Relaxed structures from a DFT study of Ga on Al's site next to a vacancy of N in AlN (P63mc)

They can include metastable forms and reference structures, such as a clean host or a free molecule. Learned potentials proposed many of the starting structures, and made any amorphous part.

A periodic cell (Al79GaN79, charge -2, net moment 1 μB), relaxed in HSE06:
159
Lattice="-12.4285 0 0 6.2142 -5.3817 9.9579 -1.5536 13.4542 0" pbc="T T T"
Al -12.423 1.808 0.011
Al -9.324 1.804 0.005
Al -6.216 1.797 0.003
Al -3.108 1.803 0.009
Al -7.78 4.486 0.001
Al -4.664 4.486 0.004
Al -6.231 7.163 0.017
Al -3.1 7.163 0.015
Al -7.782 9.858 0.01
Al -1.537 9.854 0.019
Al -12.422 12.558 0.012
Al -9.322 12.556 0.005
N -10.883 4.422 1.825
N -9.272 7.213 1.826
N -0.097 7.228 1.786
N -10.869 -0.894 1.91
N -7.773 -0.892 1.908
N -4.659 -0.893 1.887
N -1.552 -0.899 1.891
N -9.322 1.8 1.907
N -6.222 1.8 1.905
N -3.109 1.801 1.909
N -0.002 1.79 1.904
N -7.782 4.489 1.902
N -4.668 4.481 1.906
N -1.553 4.485 1.893
N -6.222 7.162 1.917
N -3.12 7.161 1.91
N -10.875 9.864 1.894
N -7.77 9.874 1.906
N -4.661 9.859 1.891
N -1.55 9.87 1.914
Al -10.876 0.902 2.494
Al -7.778 0.903 2.492
Al -4.663 0.9 2.478
Al -1.552 0.894 2.48
Al -9.357 3.614 2.498
Al -6.232 3.599 2.494
Al -3.1 3.599 2.495
Al 0.014 3.6 2.501
Al -7.81 6.293 2.502
Al -4.668 6.278 2.501
Al -1.532 6.287 2.5
Al 0.004 8.941 2.501
Al -9.326 8.951 2.501
Al -6.219 8.966 2.482
Al -3.103 8.962 2.483
Al -10.876 11.646 2.497
Al -7.766 11.662 2.48
Al -4.66 11.654 2.468
Al -1.552 11.656 2.487
Ga -10.932 6.311 2.647
N -9.323 -1.81 4.396
N -6.209 -1.776 4.382
N -3.109 -1.801 4.376
N 0.006 -1.81 4.39
N -7.787 0.913 4.39
N -4.667 0.909 4.38
N -1.561 0.879 4.383
N 1.551 0.886 4.393
N -0.015 3.541 4.393
N -9.381 3.637 4.404
N -6.242 3.608 4.394
N -3.105 3.601 4.393
N -7.838 6.302 4.407
N -4.671 6.287 4.398
N -1.52 6.286 4.392
N 0.016 8.927 4.394
N -9.289 9.001 4.394
N -6.211 8.971 4.387
N -3.104 8.965 4.387
Al -7.776 -0.897 4.966
Al -4.656 -0.89 4.962
Al -1.551 -0.914 4.965
Al 1.557 -0.91 4.978
Al -9.349 1.829 4.978
Al -6.227 1.807 4.966
Al -3.102 1.802 4.963
Al -0.006 1.78 4.981
Al -7.82 4.514 4.989
Al -4.667 4.493 4.971
Al -1.516 4.505 4.981
Al 0.256 7.025 4.986
Al -6.249 7.176 4.98
Al -3.074 7.169 4.975
Al -1.527 9.826 4.973
Al 1.558 9.82 4.985
Al -7.759 9.875 4.976
Al -4.654 9.856 4.97
Al 1.467 4.597 5.063
Al -9.46 7.19 5.062
N -6.198 -3.574 6.879
N -3.103 -3.594 6.873
N 0 -3.585 6.881
N 3.115 -3.587 6.895
N -7.768 -0.902 6.862
N -4.655 -0.895 6.859
N -1.554 -0.908 6.864
N 1.553 -0.9 6.882
N -6.218 1.795 6.862
N -3.105 1.793 6.861
N -0.009 1.771 6.882
N 3.107 1.783 6.875
N -7.775 4.486 6.889
N -4.661 4.487 6.866
N -1.549 4.478 6.888
N -6.202 7.174 6.883
N -3.107 7.172 6.881
N -0.032 7.194 6.949
N 1.555 4.397 6.991
N -9.247 7.214 6.989
Al -7.773 0.889 7.447
Al -4.66 0.9 7.443
Al -6.216 3.595 7.45
Al 1.564 6.27 7.354
Al -6.211 -1.788 7.454
Al -3.105 -1.8 7.453
Al -0.002 -1.797 7.465
Al 3.109 -1.797 7.466
Al -1.559 0.884 7.457
Al 1.551 0.897 7.473
Al -3.106 3.591 7.452
Al -0.011 3.561 7.5
Al 3.115 3.565 7.501
Al -7.746 6.279 7.501
Al -4.654 6.279 7.463
Al -1.548 6.279 7.473
Al -6.213 8.967 7.469
Al -3.1 8.964 7.465
Al 0.001 8.963 7.474
Al 3.125 8.987 7.499
N -6.221 -1.791 9.343
N -3.103 -1.797 9.343
N -4.664 0.898 9.324
N -1.557 0.884 9.347
N 4.648 0.885 9.333
N -6.207 3.599 9.335
N -3.115 3.593 9.343
N 1.559 6.272 9.348
N -4.659 -4.483 9.373
N -1.556 -4.483 9.372
N 1.553 -4.47 9.386
N 4.664 -4.464 9.398
N -0.005 -1.791 9.37
N 3.104 -1.787 9.37
N 1.548 0.897 9.375
N -0.02 3.569 9.399
N 3.128 3.572 9.4
N -7.747 6.267 9.399
N -4.659 6.281 9.369
N -1.565 6.271 9.384
Al -4.664 -0.891 9.935
Al -6.223 1.797 9.911
Al -3.115 1.794 9.935
Al 1.555 4.483 9.93
Al 0.011 7.167 9.924
Al 3.105 7.169 9.929
Al 4.665 -0.893 9.955
Al -4.661 4.479 9.953

A periodic cell (Al79GaN79, charge -1), relaxed in HSE06:
159
Lattice="-12.4285 0 0 6.2142 -5.3817 9.9579 -1.5536 13.4542 0" pbc="T T T"
Al -9.327 1.809 0.011
Al -6.22 1.802 0.014
Al -3.099 1.798 0.006
Al -4.657 4.485 0.004
Al -1.544 4.488 0.002
Al -12.405 7.17 0.001
Al -6.213 7.164 0.011
Al -3.089 7.166 0.016
Al -7.78 9.862 0.019
Al -1.537 9.861 0.016
Al -9.336 12.563 0.016
N -9.154 7.272 1.739
N -10.874 -0.891 1.902
N -7.777 -0.884 1.916
N -4.655 -0.888 1.897
N -1.545 -0.9 1.901
N -9.325 1.816 1.915
N -6.219 1.8 1.912
N -3.098 1.798 1.907
N 0.001 1.799 1.898
N -10.874 4.477 1.872
N -7.771 4.49 1.897
N -4.656 4.481 1.907
N -1.548 4.485 1.901
N -6.177 7.17 1.907
N -3.087 7.166 1.912
N 0.002 7.18 1.878
N -10.869 9.866 1.9
N -7.752 9.894 1.913
N -4.647 9.865 1.897
N -1.528 9.86 1.921
Al -10.875 0.906 2.491
Al -7.779 0.912 2.498
Al -4.658 0.903 2.482
Al -1.545 0.897 2.488
Al -9.345 3.628 2.516
Al -6.222 3.598 2.491
Al -3.096 3.593 2.495
Al 0.018 3.607 2.49
Al -7.754 6.295 2.47
Al -4.641 6.277 2.498
Al -1.518 6.281 2.497
Al 0.026 8.931 2.519
Al -9.302 8.973 2.473
Al -6.206 8.97 2.48
Al -3.093 8.964 2.488
Al -10.878 11.655 2.494
Al -7.764 11.676 2.488
Al -4.658 11.658 2.479
Al -1.545 11.653 2.493
Ga -10.714 6.368 2.61
N -9.328 -1.807 4.395
N -6.22 -1.789 4.39
N -3.107 -1.798 4.381
N 0.013 -1.817 4.394
N -7.788 0.915 4.397
N -4.665 0.9 4.385
N -1.549 0.889 4.388
N 1.553 0.897 4.392
N -6.233 3.594 4.39
N -3.108 3.591 4.396
N -0.005 3.587 4.388
N -9.387 3.654 4.427
N -7.774 6.279 4.38
N -4.663 6.282 4.396
N -1.554 6.275 4.395
N 0.028 8.881 4.431
N -9.325 8.966 4.381
N -6.213 8.971 4.385
N -3.101 8.965 4.394
Al -9.419 7.119 4.86
Al -7.778 -0.893 4.975
Al -4.661 -0.899 4.969
Al -1.547 -0.912 4.967
Al 1.555 -0.9 4.983
Al -9.344 1.831 4.988
Al -6.222 1.8 4.973
Al -3.105 1.793 4.969
Al 0.004 1.8 4.976
Al -7.794 4.498 4.985
Al -4.67 4.488 4.973
Al -1.541 4.492 4.989
Al -6.229 7.178 4.977
Al -3.103 7.172 4.985
Al -1.531 9.829 4.987
Al 1.553 9.842 4.987
Al -7.774 9.858 4.971
Al -4.658 9.862 4.974
Al 1.455 4.584 5.11
Al 0.037 7.041 5.113
N -9.346 7.162 6.827
N -6.22 -3.593 6.874
N -3.112 -3.592 6.876
N -0.009 -3.581 6.888
N 3.1 -3.588 6.89
N -7.768 -0.9 6.873
N -4.661 -0.902 6.866
N -1.556 -0.909 6.862
N 1.554 -0.898 6.884
N -6.215 1.794 6.869
N -3.104 1.794 6.867
N 0 1.784 6.873
N 3.114 1.783 6.886
N -7.775 4.479 6.886
N -4.672 4.489 6.868
N -1.551 4.488 6.89
N -6.23 7.175 6.879
N -3.126 7.174 6.889
N 1.551 4.407 7.004
N -0.07 7.212 7.005
Al -4.661 0.895 7.45
Al -1.547 0.883 7.442
Al -3.114 3.598 7.445
Al 1.517 6.258 7.41
Al 3.098 8.949 7.449
Al -6.216 -1.799 7.46
Al -3.11 -1.797 7.46
Al -0.004 -1.791 7.469
Al 3.11 -1.795 7.471
Al -7.762 0.891 7.466
Al 1.556 0.898 7.474
Al -6.218 3.588 7.465
Al -0.019 3.562 7.511
Al 3.119 3.563 7.508
Al -7.795 6.278 7.452
Al -4.679 6.279 7.469
Al -1.588 6.277 7.515
Al -6.221 8.968 7.467
Al -3.112 8.969 7.476
Al -0.016 8.991 7.506
N -4.646 0.903 9.335
N -1.527 0.879 9.323
N -3.112 3.616 9.326
N -4.661 -4.48 9.37
N -1.56 -4.479 9.38
N 1.552 -4.463 9.402
N 4.661 -4.489 9.36
N -6.212 -1.791 9.357
N -3.106 -1.79 9.356
N 0.001 -1.791 9.372
N 3.113 -1.79 9.372
N 1.565 0.897 9.374
N 4.673 0.893 9.363
N -6.208 3.587 9.361
N -0.017 3.576 9.402
N 3.129 3.576 9.404
N -7.773 6.275 9.364
N -4.671 6.284 9.372
N -1.574 6.277 9.406
N 1.552 6.278 9.359
Al -3.075 1.811 9.876
Al 1.557 4.483 9.943
Al 0.001 7.177 9.942
Al -6.216 -3.583 9.954
Al -4.656 -0.879 9.955
Al -1.558 -0.894 9.953
Al -4.661 4.483 9.955
Al -6.224 7.178 9.957
Al 3.099 7.168 9.951

A periodic cell (Al79GaN79, net moment 1 μB), relaxed in HSE06:
159
Lattice="-12.4285 0 0 6.2142 -5.3817 9.9579 -1.5536 13.4542 0" pbc="T T T"
Al -12.426 1.788 0
Al -3.111 1.793 0
Al -1.544 4.461 0.005
Al -9.313 7.181 0.002
Al -6.201 7.19 0.004
Al -10.877 9.868 0.004
Al -7.759 9.874 0.008
Al -9.327 12.559 0
Al -6.233 12.577 0.009
Al -3.119 12.56 0.005
Ga -4.562 9.889 0.052
N -10.886 -0.906 1.894
N -7.774 -0.898 1.9
N -4.672 -0.884 1.91
N -1.564 -0.895 1.906
N -9.325 1.791 1.9
N -6.216 1.803 1.899
N -3.11 1.798 1.902
N -0.002 1.795 1.901
N -10.873 4.484 1.9
N -7.768 4.487 1.9
N -4.655 4.497 1.895
N -1.552 4.484 1.904
N -9.321 7.176 1.904
N -6.213 7.183 1.904
N -3.101 7.203 1.853
N 0.004 7.173 1.898
N -10.882 9.866 1.901
N -7.778 9.869 1.907
N -1.571 9.854 1.886
N -4.697 9.89 2.031
Al -10.882 0.89 2.48
Al -7.766 0.897 2.482
Al -4.666 0.907 2.494
Al -1.556 0.9 2.491
Al -9.321 3.587 2.485
Al -6.211 3.597 2.485
Al -3.106 3.592 2.491
Al 0.004 3.589 2.493
Al -10.873 6.275 2.492
Al -7.766 6.281 2.488
Al -4.654 6.294 2.475
Al -1.554 6.285 2.476
Al -9.329 8.971 2.491
Al -6.239 8.972 2.519
Al -3.125 8.981 2.5
Al -0.007 8.967 2.482
Al -10.881 11.659 2.487
Al -7.773 11.662 2.495
Al -4.677 11.686 2.525
Al -1.567 11.654 2.484
N -9.325 -1.795 4.388
N -6.215 -1.795 4.396
N -3.111 -1.777 4.419
N -0.006 -1.799 4.386
N -7.761 0.893 4.381
N -4.661 0.903 4.394
N -1.553 0.9 4.392
N 1.547 0.889 4.379
N -9.317 3.581 4.388
N -6.21 3.591 4.387
N -3.104 3.59 4.391
N 0.008 3.591 4.397
N -7.768 6.277 4.389
N -4.655 6.283 4.381
N -1.559 6.28 4.378
N 1.554 6.271 4.396
N -9.328 8.97 4.391
N -6.231 8.963 4.416
N -3.107 8.965 4.4
N -0.006 8.969 4.384
Al -9.321 1.778 4.949
Al -7.77 -0.9 4.977
Al -4.667 -0.89 4.991
Al -1.552 -0.892 4.988
Al 1.549 -0.903 4.974
Al -6.214 1.797 4.977
Al -3.106 1.796 4.982
Al 0.001 1.794 4.977
Al -7.765 4.484 4.968
Al -4.657 4.488 4.978
Al -1.549 4.487 4.978
Al 1.565 4.478 4.991
Al -9.322 7.176 4.977
Al -6.214 7.171 4.983
Al -3.106 7.175 4.986
Al -0.003 7.174 4.973
Al -7.777 9.866 4.99
Al -4.668 9.869 4.973
Al -1.557 9.863 4.983
Al 1.548 9.864 4.978
N 3.11 1.751 6.842
N -6.217 -3.591 6.887
N -3.109 -3.59 6.88
N -0.001 -3.59 6.882
N 3.104 -3.592 6.879
N -7.765 -0.907 6.876
N -4.663 -0.895 6.889
N -1.55 -0.894 6.887
N 1.552 -0.905 6.876
N -6.211 1.793 6.878
N -3.102 1.796 6.883
N 0.005 1.794 6.876
N -7.76 4.483 6.875
N -4.658 4.481 6.881
N -1.541 4.485 6.88
N 1.594 4.464 6.912
N -9.32 7.176 6.873
N -6.214 7.167 6.883
N -3.107 7.171 6.884
N -0.001 7.17 6.87
Al 3.156 3.526 7.444
Al -6.213 -1.798 7.473
Al -3.106 -1.795 7.467
Al 0 -1.796 7.471
Al 3.108 -1.798 7.466
Al -7.757 0.884 7.464
Al -4.656 0.899 7.471
Al -1.548 0.901 7.473
Al 1.552 0.889 7.452
Al -6.212 3.583 7.476
Al -3.099 3.59 7.471
Al 0.015 3.586 7.481
Al -7.774 6.278 7.461
Al -4.66 6.274 7.472
Al -1.55 6.278 7.473
Al 1.557 6.281 7.473
Al -6.215 8.965 7.466
Al -3.11 8.968 7.468
Al -0.002 8.965 7.47
Al 3.104 8.967 7.472
N -4.664 -4.498 9.369
N -1.555 -4.481 9.37
N 1.542 -4.469 9.369
N 4.662 -4.48 9.373
N -6.204 -1.804 9.372
N -3.103 -1.795 9.37
N 0.006 -1.779 9.371
N 3.109 -1.794 9.367
N -4.65 0.9 9.371
N -1.542 0.904 9.373
N 1.576 0.925 9.354
N 4.694 0.856 9.364
N -6.223 3.589 9.376
N -3.104 3.593 9.372
N 0 3.588 9.371
N -7.79 6.257 9.359
N -4.666 6.276 9.37
N -1.56 6.284 9.373
N 1.529 6.36 9.353
Al 3.159 1.802 9.897
Al 4.602 4.457 9.941
Al -3.111 -3.591 9.956
Al -0.004 -3.575 9.957
Al -4.657 -0.897 9.957
Al -1.552 -0.891 9.957
Al 1.565 -0.884 9.953
Al -6.206 1.79 9.956
Al -6.225 7.159 9.953

A periodic cell (Al79GaN79, charge +2, net moment 1 μB), relaxed in HSE06:
159
Lattice="-12.4285 0 0 6.2142 -5.3817 9.9579 -1.5536 13.4542 0" pbc="T T T"
Al -12.427 1.797 -0.001
Al -9.318 1.8 0.015
Al -6.217 1.792 0.002
Al -3.106 1.795 0
Al -10.87 4.484 0.013
Al -7.775 4.48 0.014
Al -12.423 7.172 0.007
Al -6.227 7.161 0.008
Al -10.851 9.87 0
Al -7.789 9.87 0.001
Al -12.409 12.58 0
Al -9.319 12.557 0.001
Al -6.23 12.58 0.002
Al -3.101 12.58 0.009
Al -3.112 6.976 0.07
Ga -4.772 9.934 0.053
Al -1.385 9.972 0.07
N -10.879 -0.905 1.895
N -7.765 -0.905 1.899
N -4.653 -0.902 1.897
N -1.553 -0.899 1.9
N -9.321 1.797 1.93
N -6.209 1.791 1.9
N -3.107 1.796 1.898
N -0.004 1.792 1.898
N -10.87 4.483 1.928
N -7.772 4.482 1.929
N -4.658 4.493 1.895
N -1.557 4.493 1.893
N -9.32 7.181 1.897
N -6.209 7.179 1.899
N -3.107 7.18 1.901
N -0.005 7.18 1.898
N -10.879 9.864 1.895
N -7.759 9.863 1.895
N -1.557 9.865 1.901
N -4.652 9.863 1.951
Al -10.885 0.891 2.481
Al -7.757 0.887 2.481
Al -4.656 0.896 2.491
Al -1.558 0.901 2.491
Al -9.321 3.586 2.515
Al -6.205 3.58 2.482
Al -3.108 3.586 2.489
Al -0.01 3.582 2.479
Al -10.872 6.29 2.48
Al -7.77 6.288 2.482
Al -4.677 6.272 2.511
Al -1.537 6.272 2.508
Al -9.319 8.974 2.491
Al -6.23 8.959 2.518
Al -3.099 8.966 2.517
Al 0.016 8.962 2.509
Al -10.873 11.66 2.492
Al -7.763 11.659 2.493
Al -4.657 11.684 2.519
Al -1.558 11.679 2.512
N -9.322 -1.793 4.39
N -6.208 -1.797 4.39
N -3.105 -1.794 4.402
N -0.006 -1.798 4.397
N -7.754 0.884 4.382
N -4.658 0.893 4.39
N -1.558 0.892 4.389
N 1.539 0.882 4.381
N -6.197 3.584 4.382
N -3.109 3.586 4.387
N -0.019 3.583 4.378
N -7.761 6.299 4.381
N -4.659 6.282 4.398
N -1.556 6.282 4.393
N 1.548 6.302 4.379
N -9.32 8.978 4.387
N -6.211 8.974 4.402
N -3.104 8.968 4.397
N -0.004 8.978 4.394
N -9.323 3.589 4.496
Al -9.322 1.725 4.923
Al -7.71 4.519 4.924
Al 1.493 4.521 4.92
Al -7.76 -0.91 4.977
Al -4.66 -0.897 4.988
Al -1.556 -0.895 4.993
Al 1.549 -0.91 4.983
Al -6.205 1.787 4.972
Al -3.108 1.79 4.979
Al -0.011 1.786 4.969
Al -4.649 4.484 4.98
Al -1.568 4.485 4.977
Al -9.32 7.19 4.969
Al -6.207 7.187 4.99
Al -3.107 7.177 4.996
Al -0.008 7.189 4.982
Al -7.767 9.871 4.988
Al -4.658 9.87 4.995
Al -1.556 9.868 4.997
Al 1.556 9.871 4.983
N 1.526 4.502 6.85
N -6.212 -3.587 6.886
N -3.104 -3.586 6.889
N -0.003 -3.588 6.89
N 3.107 -3.588 6.88
N -7.766 -0.898 6.881
N -4.659 -0.897 6.887
N -1.555 -0.898 6.888
N 1.551 -0.899 6.883
N -6.216 1.795 6.878
N -3.108 1.793 6.882
N -0.001 1.791 6.872
N 3.104 1.769 6.857
Al 3.102 3.59 6.924
N -7.748 4.499 6.858
N -4.662 4.485 6.881
N -1.558 4.487 6.875
N -9.318 7.178 6.869
N -6.213 7.178 6.887
N -3.107 7.177 6.889
N -0.003 7.18 6.877
Al -0.016 3.579 7.44
Al 1.554 6.299 7.441
Al -6.209 -1.794 7.47
Al -3.107 -1.793 7.479
Al -0.006 -1.796 7.474
Al 3.107 -1.796 7.465
Al -7.758 0.89 7.45
Al -4.658 0.893 7.47
Al -1.559 0.892 7.47
Al 1.539 0.889 7.451
Al -6.205 3.582 7.452
Al -3.108 3.585 7.461
Al -7.769 6.295 7.453
Al -4.659 6.28 7.469
Al -1.554 6.28 7.467
Al -6.211 8.977 7.473
Al -3.109 8.971 7.481
Al -0.001 8.975 7.469
Al 3.108 8.976 7.465
N -0.023 3.56 9.339
N 1.566 6.316 9.34
N -4.657 -4.477 9.377
N -1.557 -4.486 9.382
N 1.555 -4.478 9.368
N 4.663 -4.481 9.366
N -6.208 -1.79 9.375
N -3.109 -1.793 9.383
N -0.009 -1.794 9.377
N 3.107 -1.788 9.368
N -4.666 0.897 9.376
N -1.554 0.891 9.375
N 1.548 0.898 9.358
N 4.66 0.905 9.358
N -6.221 3.585 9.358
N -3.108 3.582 9.362
N -7.772 6.284 9.359
N -4.663 6.275 9.371
N -1.547 6.275 9.369
Al 1.543 -0.924 9.957
Al 4.67 -0.921 9.955
Al -3.108 1.79 9.957

A periodic cell (Al79GaN79, charge +3), relaxed in HSE06:
159
Lattice="-12.4285 0 0 6.2142 -5.3817 9.9579 -1.5536 13.4542 0" pbc="T T T"
Al -12.425 1.795 0
Al -9.315 1.808 0.022
Al -6.226 1.793 0.003
Al -3.105 1.799 0.001
Al -10.865 4.482 0.019
Al -7.78 4.481 0.02
Al -12.418 7.168 0.011
Al -9.322 7.164 -0.001
Al -6.229 7.156 0.014
Al -9.321 12.557 0.003
Al -3.099 12.589 0.017
Al -3.109 6.757 0.135
Ga -4.985 10.061 0.125
Al -1.198 10.078 0.135
N -10.883 -0.909 1.889
N -7.765 -0.908 1.898
N -4.651 -0.903 1.891
N -1.555 -0.897 1.903
N -9.321 1.799 1.943
N -6.208 1.79 1.899
N -3.107 1.798 1.897
N -0.005 1.792 1.897
N -10.868 4.482 1.941
N -7.774 4.482 1.942
N -4.657 4.498 1.889
N -1.558 4.498 1.888
N -9.32 7.184 1.897
N -6.208 7.181 1.901
N -3.107 7.181 1.898
N -0.005 7.181 1.9
N -10.882 9.863 1.89
N -7.757 9.862 1.89
N -4.653 9.865 1.949
N -1.558 9.865 1.898
Al -10.888 0.89 2.482
Al -7.753 0.884 2.481
Al -4.656 0.899 2.494
Al -1.559 0.907 2.494
Al -9.321 3.585 2.527
Al -6.203 3.578 2.482
Al -3.108 3.586 2.489
Al -0.011 3.58 2.48
Al -10.869 6.292 2.481
Al -7.773 6.291 2.483
Al -4.69 6.27 2.527
Al -1.524 6.269 2.524
Al -9.32 8.973 2.494
Al -6.241 8.95 2.537
Al -3.099 8.966 2.517
Al 0.024 8.954 2.525
Al -10.872 11.661 2.493
Al -7.763 11.659 2.494
Al -4.655 11.701 2.538
Al -1.563 11.693 2.528
N -9.323 -1.792 4.39
N -6.205 -1.799 4.389
N -3.105 -1.793 4.409
N -0.01 -1.799 4.402
N -7.748 0.877 4.379
N -4.656 0.891 4.39
N -1.559 0.892 4.39
N 1.532 0.874 4.378
N -6.189 3.582 4.378
N -3.109 3.585 4.386
N -0.027 3.582 4.376
N -7.758 6.309 4.379
N -4.659 6.283 4.404
N -1.557 6.284 4.4
N 1.545 6.311 4.378
N -9.32 8.981 4.387
N -6.209 8.977 4.409
N -3.106 8.968 4.389
N -0.006 8.982 4.399
N -9.323 3.589 4.55
Al -9.322 1.691 4.912
Al -7.682 4.536 4.913
Al 1.466 4.538 4.91
Al -7.757 -0.916 4.977
Al -4.662 -0.897 4.994
Al -1.558 -0.892 5.001
Al 1.547 -0.916 4.987
Al -6.202 1.785 4.973
Al -3.109 1.788 4.98
Al -0.014 1.784 4.971
Al -4.645 4.482 4.983
Al -1.573 4.484 4.979
Al -9.32 7.195 4.971
Al -6.205 7.192 4.998
Al -3.108 7.18 5.002
Al -0.011 7.195 4.989
Al -7.768 9.873 4.992
Al -4.657 9.873 5.002
Al -1.56 9.869 5.002
Al 1.557 9.873 4.987
Al 3.104 3.589 6.741
N 3.105 1.766 6.848
N -7.747 4.501 6.849
N 1.527 4.503 6.846
N -6.212 -3.587 6.887
N -3.102 -3.584 6.892
N -0.007 -3.588 6.89
N 3.108 -3.587 6.882
N -7.764 -0.9 6.881
N -4.659 -0.897 6.89
N -1.556 -0.896 6.892
N 1.549 -0.901 6.886
N -6.215 1.795 6.88
N -3.108 1.79 6.883
N -0.001 1.792 6.874
N -4.662 4.485 6.881
N -1.558 4.487 6.875
N -9.319 7.179 6.872
N -6.213 7.18 6.892
N -3.108 7.179 6.892
N -0.004 7.183 6.881
Al -7.759 0.89 7.439
Al 1.542 0.89 7.441
Al -6.208 3.582 7.441
Al -0.013 3.581 7.427
Al -7.77 6.293 7.444
Al 1.554 6.298 7.429
Al -6.205 -1.795 7.468
Al -3.107 -1.792 7.483
Al -0.011 -1.796 7.472
Al 3.108 -1.795 7.462
Al -4.658 0.892 7.472
Al -1.559 0.892 7.472
Al -3.108 3.581 7.451
Al -4.659 6.279 7.467
Al -1.555 6.281 7.464
Al -6.209 8.981 7.472
Al -3.111 8.972 7.486
Al -0.002 8.981 7.465
Al 3.109 8.978 7.466
N -0.037 3.556 9.334
N 1.561 6.338 9.335
N -4.651 -4.464 9.376
N -1.561 -4.488 9.387
N 1.551 -4.46 9.363
N 4.663 -4.478 9.368
N -6.195 -1.798 9.374
N -3.107 -1.79 9.389
N -0.023 -1.799 9.377
N 3.108 -1.782 9.369
N -4.667 0.894 9.381
N -1.552 0.891 9.38
N 1.539 0.886 9.354
N 4.673 0.889 9.352
N -6.207 3.581 9.353
N -3.108 3.571 9.354
N -7.766 6.301 9.355
N -4.666 6.27 9.372
N -1.546 6.273 9.37
Al 1.522 -0.953 9.952
Al 4.691 -0.949 9.951
Al -4.61 4.482 9.953
Al -1.605 4.485 9.954
Al -6.178 7.229 9.953
Al -0.034 7.236 9.956

A periodic cell (Al79GaN79, charge +2, net moment 1 μB), relaxed in HSE06:
159
Lattice="-12.4285 0 0 6.2142 -5.3817 9.9579 -1.5536 13.4542 0" pbc="T T T"
Al -12.428 1.797 0
Al -9.319 1.801 0.016
Al -6.217 1.792 0.002
Al -3.106 1.796 0
Al -10.87 4.484 0.013
Al -7.775 4.481 0.014
Al -4.672 4.458 0
Al -12.423 7.172 0.007
Al -9.322 7.173 -0.001
Al -6.227 7.162 0.008
Al -10.851 9.87 0.001
Al -7.789 9.871 0.001
Al -12.409 12.581 0.001
Al -9.319 12.557 0.002
Al -6.23 12.58 0.003
Al -3.102 12.58 0.01
Al -3.113 6.977 0.071
Ga -4.772 9.934 0.053
Al -1.385 9.972 0.071
N -10.88 -0.905 1.896
N -7.765 -0.905 1.899
N -4.653 -0.902 1.897
N -1.554 -0.898 1.901
N -9.321 1.798 1.931
N -6.209 1.791 1.901
N -3.107 1.796 1.898
N -0.004 1.793 1.899
N -10.871 4.484 1.929
N -7.772 4.483 1.93
N -4.658 4.494 1.895
N -1.557 4.493 1.894
N -9.32 7.182 1.898
N -6.209 7.179 1.899
N -3.107 7.181 1.901
N -0.005 7.181 1.899
N -10.879 9.865 1.896
N -7.76 9.863 1.896
N -1.557 9.865 1.901
N -4.652 9.863 1.952
Al -10.885 0.892 2.482
Al -7.757 0.888 2.482
Al -4.657 0.897 2.491
Al -1.558 0.902 2.492
Al -9.322 3.587 2.516
Al -6.205 3.581 2.482
Al -3.108 3.587 2.489
Al -0.01 3.583 2.48
Al -10.872 6.29 2.481
Al -7.77 6.289 2.483
Al -4.677 6.273 2.512
Al -1.537 6.272 2.509
Al -9.319 8.974 2.491
Al -6.23 8.959 2.518
Al -3.1 8.967 2.517
Al 0.015 8.963 2.51
Al -10.873 11.661 2.492
Al -7.763 11.659 2.493
Al -4.657 11.685 2.52
Al -1.559 11.68 2.512
N -9.322 -1.792 4.391
N -6.208 -1.796 4.391
N -3.106 -1.793 4.403
N -0.006 -1.798 4.397
N -7.755 0.885 4.383
N -4.658 0.893 4.39
N -1.558 0.893 4.39
N 1.539 0.883 4.381
N -6.198 3.584 4.382
N -3.109 3.586 4.388
N -0.02 3.584 4.379
N -7.761 6.3 4.382
N -4.659 6.282 4.398
N -1.557 6.283 4.394
N 1.547 6.302 4.38
N -9.32 8.979 4.388
N -6.211 8.974 4.402
N -3.104 8.968 4.398
N -0.004 8.979 4.394
N -9.323 3.59 4.497
Al -9.322 1.726 4.923
Al -7.711 4.52 4.924
Al 1.493 4.522 4.92
Al -7.761 -0.91 4.978
Al -4.661 -0.897 4.989
Al -1.556 -0.895 4.993
Al 1.549 -0.91 4.983
Al -6.205 1.788 4.973
Al -3.108 1.791 4.98
Al -0.011 1.787 4.97
Al -4.65 4.485 4.981
Al -1.568 4.485 4.977
Al -9.32 7.191 4.97
Al -6.207 7.188 4.99
Al -3.107 7.178 4.996
Al -0.008 7.19 4.983
Al -7.767 9.871 4.988
Al -4.658 9.871 4.995
Al -1.556 9.869 4.997
Al 1.555 9.871 4.983
N -6.212 -3.586 6.886
N -3.105 -3.586 6.89
N -0.003 -3.587 6.89
N 3.107 -3.587 6.881
N -7.766 -0.897 6.882
N -4.66 -0.896 6.888
N -1.555 -0.897 6.889
N 1.551 -0.899 6.884
N -6.216 1.796 6.879
N -3.108 1.793 6.883
N -0.001 1.791 6.872
N 3.104 1.77 6.858
Al 3.102 3.591 6.924
N -7.749 4.5 6.858
N -4.663 4.486 6.881
N -1.558 4.487 6.875
N 1.526 4.502 6.851
N -9.319 7.178 6.87
N -6.213 7.178 6.888
N -3.107 7.177 6.89
N -0.003 7.181 6.878
Al -0.016 3.579 7.441
Al 1.554 6.3 7.442
Al -6.209 -1.793 7.471
Al -3.108 -1.793 7.479
Al -0.006 -1.795 7.475
Al 3.107 -1.795 7.465
Al -7.758 0.891 7.451
Al -4.658 0.894 7.47
Al -1.559 0.893 7.47
Al 1.539 0.89 7.451
Al -6.206 3.582 7.452
Al -3.108 3.586 7.461
Al -7.769 6.296 7.454
Al -4.659 6.28 7.47
Al -1.554 6.281 7.468
Al -6.211 8.977 7.474
Al -3.109 8.972 7.481
Al -0.001 8.976 7.469
Al 3.108 8.977 7.466
N -0.023 3.56 9.34
N 1.566 6.317 9.34
N -4.658 -4.477 9.377
N -1.557 -4.485 9.383
N 1.554 -4.478 9.368
N 4.663 -4.48 9.367
N -6.208 -1.789 9.375
N -3.109 -1.792 9.384
N -0.009 -1.793 9.378
N 3.107 -1.788 9.368
N -4.667 0.898 9.377
N -1.554 0.892 9.376
N 1.548 0.899 9.358
N 4.66 0.905 9.358
N -6.221 3.586 9.359
N -3.108 3.583 9.363
N -7.772 6.285 9.359
N -4.663 6.275 9.371
N -1.548 6.276 9.369
Al 4.669 -0.92 9.956
